First-principles data

1. subsurface C interstitial in TiN(100), 1.4 C atoms/nm², most stable site up to 2.15 Å deep: rev-vdW-DF2 (remark: a host atom moved far off its site) vibrational frequency of C in the fixed host (lowest of three modes) 315 cm⁻¹, vibrational frequency of C in the fixed host (middle of three modes) 467 cm⁻¹, vibrational frequency of C in the fixed host (highest of three modes) 961 cm⁻¹
2. atomic C on the Al-terminated γ-TiAl(110) surface, indices of the four-atom cell, 1.5 C atoms/nm², most stable site: rev-vdW-DF2 vibrational frequency of C in the fixed host (lowest of three modes) 484 cm⁻¹, vibrational frequency of C in the fixed host (middle of three modes) 498 cm⁻¹, vibrational frequency of C in the fixed host (highest of three modes) 613 cm⁻¹